Computed values

With HSE06 on r²SCAN+rVV10 geometries, we obtain for antipolar orthorhombic (Pbca) Hf0.5Zr0.5O2 with Ba on 3.12% of the cation sites and compensating vacancies on 1.56% of the O sites (clamped to the polar phase's (001) plane at +3% biaxial strain, in its own lowest orientation, one quasi-random Zr16Hf15BaO63 cell) (remark: not checked against measurements) an energy relative to the polar orthorhombic Pca2_1 film of -22.1 meV per formula unit.
Calculations on the polar Pca2₁ phase of HfO2 with 6.25 cat.% Sc and compensating vacancies on 1.56% of O sites (epitaxially strained to the (001) plane of the polar phase at +2% biaxial strain, in its own lowest-energy orientation, single Hf30Sc2O63 SQS) with HSE06 on r²SCAN+rVV10 geometries (remark: not checked against measurements) yield an energy relative to the polar orthorhombic Pca2_1 film of -12.0 meV per formula unit.
With r²SCAN, we obtain for Ti-doped monoclinic ZrO2 (P21/c) with 12.5% of cation sites substituted (epitaxially strained to the (111) plane of the polar phase at +2% biaxial strain, in its own lowest-energy orientation, single Zr28Ti4O64 SQS) (remark: not checked against measurements; the polar phase is strongly distorted) an energy relative to the polar orthorhombic Pca2_1 film of -8.2 meV per formula unit.